PET-MAD-S 1.6 (machine-learned potential) predicts that the silver tantalum niobium sulfide Ag6TaNbS8 [P-4m2] has a Hill-averaged shear modulus G_H of 14.15 GPa, a Young's modulus (Voigt–Reuss–Hill average) of 35.00 GPa, a c11 of 39.99 GPa, a c12 of 19.14 GPa, a c13 of 7.14 GPa and a c33 of 52.57 GPa.
MACE-MPA-0+D3(BJ) (machine-learned potential) predicts that the indium gallium arsenide In2Ga5As7 [R3m] has a Hill-averaged shear modulus G_H of 27.80 GPa, a Young's modulus (Voigt–Reuss–Hill average) of 72.94 GPa, a c11 of 109.3 GPa, a c12 of 44.44 GPa, a c13 of 37.76 GPa and a c33 of 123.5 GPa.
PBEsol predicts that Ag2KAsCl6 [R-3] has a Hill-averaged shear modulus G_H of 6.12 GPa, a Young's modulus (Voigt–Reuss–Hill average) of 16.34 GPa, a c11 of 34.33 GPa, a c12 of 18.81 GPa and a c13 of 9.71 GPa.
PET-MAD-S 1.6 (machine-learned potential) gives intermetallic MoZn3Ga3 [R-3m] a Hill-averaged shear modulus G_H of 63.03 GPa, a Young's modulus (Voigt–Reuss–Hill average) of 155.6 GPa, a c11 of 199.3 GPa, a c12 of 68.91 GPa, a c13 of 41.68 GPa and a c33 of 178.5 GPa.
r²SCAN predicts that Mg2SSe [R-3m] has a Hill-averaged shear modulus G_H of 51.70 GPa, a Young's modulus (Voigt–Reuss–Hill average) of 125.6 GPa, a c11 of 143.7 GPa, a c12 of 39.64 GPa and a c13 of 37.16 GPa.
PET-MAD-S 1.6 (machine-learned potential) predicts that the lithium lutetium telluride LiLuTe2 [R-3m] has a Hill-averaged shear modulus G_H of 22.64 GPa, a Young's modulus (Voigt–Reuss–Hill average) of 56.05 GPa, a c11 of 79.23 GPa, a c12 of 18.55 GPa, a c13 of 18.03 GPa and a c33 of 56.76 GPa.
SevenNet-0+D3(BJ) (machine-learned potential) predicts that GaBiCl6 [P312] has a Hill-averaged shear modulus G_H of 5.01 GPa, a Young's modulus (Voigt–Reuss–Hill average) of 13.19 GPa, a c11 of 30.59 GPa, a c12 of 15.89 GPa, a c13 of 1.95 GPa and a c33 of 17.36 GPa.
MACE-MPA-0 (machine-learned potential) gives Be4Te3O [P-43m] a Hill-averaged shear modulus G_H of 34.41 GPa, a Young's modulus (Voigt–Reuss–Hill average) of 91.44 GPa, a c11 of 118.0 GPa, a c12 of 74.33 GPa, a c44 of 46.68 GPa and a Poisson's ratio (Hill) of 0.329.
PET-OMAD-S (machine-learned potential) predicts that the gallium bismuth antimonide Ga2BiSb [P-4m2] has a Hill-averaged shear modulus G_H of 21.05 GPa, a Young's modulus (Voigt–Reuss–Hill average) of 54.32 GPa, a Γ-point frequency of the computational cell's topmost phonon branch of 200.8 1/cm, an enthalpy of mixing ΔH_mix from the F-43m end members GaSb and GaBi of 6.535 meV atom⁻¹, a Poisson's ratio (Hill) of 0.290 and a polycrystalline P-wave velocity of 3.310 km/s.
SevenNet-0 (machine-learned potential) predicts that the cesium mercury selenide Cs2HgSe [Fm-3m] has a Hill-averaged shear modulus G_H of 7.17 GPa, a Young's modulus (Voigt–Reuss–Hill average) of 18.62 GPa, a c11 of 20.96 GPa, a c12 of 12.59 GPa, a c44 of 10.27 GPa and a Poisson's ratio (Hill) of 0.298.
r²SCAN gives the sodium titanium fluoride Na3TiF7 [R3m] a Hill-averaged shear modulus G_H of 10.15 GPa, a Young's modulus (Voigt–Reuss–Hill average) of 28.28 GPa, a c11 of 48.61 GPa, a c12 of 38.18 GPa, a c13 of 35.01 GPa and a c33 of 99.33 GPa.
Stillinger-Weber (force field) predicts that ZnHg3SSeTe2 [Cm] has a Hill-averaged shear modulus G_H of 18.33 GPa, a Young's modulus (Voigt–Reuss–Hill average) of 49.34 GPa, a Γ-point frequency of the computational cell's topmost phonon branch of 389.1 1/cm, an enthalpy of mixing ΔH_mix from the I-42m end members Hg4SSeTe2 and Zn4SSeTe2 of 3.628 meV atom⁻¹, a Poisson's ratio (Hill) of 0.346 and a polycrystalline P-wave velocity of 3.219 km/s.